1. Cd₃PbS₂Se₂ (space group P1, No. 1), P1 configuration, 68% heteroatomic pairs: DD-r2SCANH theoretical band-gap energy 2.18 eV
2. MgAl2Se4 (space group I-4): MS-PBEl theoretical band-gap energy 3.46 eV
3. BaPt₂Sb₂ (space group I4/mmm, No. 139): DFT-HSE06 theoretical band-gap energy 0.00 eV; vs measured: BaPt2Sb2 (CaBe2Ge2 type, P4/nmm): band gap 0 eV (a metal, no gap)
4. Mn₃Nb₂Pd (space group P6₃/mmc, No. 194): DFT-r2SCAN theoretical band-gap energy 0.00 eV
5. F₅Pb₂Tl (space group I4/mmm, No. 139): DFT-HSE06 theoretical band-gap energy 4.69 eV
6. Ag₃PSe₄ (space group P-43m, No. 215), lattice parameters set to Ag₃PS₄ values: TASK theoretical band-gap energy 0.00 eV
7. HfN₄VZr₂ (space group Cm, No. 8), +0.75% strain applied along the [100] axis: DFT-HSE06 theoretical band-gap energy 0.00 eV
8. Cr₂Pd₃Pt₅ (space group Pm, No. 6), FM ordering: r2SCAN+rVV10 theoretical band-gap energy 0.00 eV